Simulation summary

SiHF3 (P21/c) by r²SCAN+D4 => net magnetic moment μ 0.00 μB/atom
cubic MnKCl3 by r²SCAN+U+rVV10 => volume 24.9 Å3/atom
GaTc2U (P63/mmc) by DFT-PBE => formation energy -0.20 eV/atom
ZnMnSb (R3m) by DFT-r2SCAN => volume 20.4 Å3/atom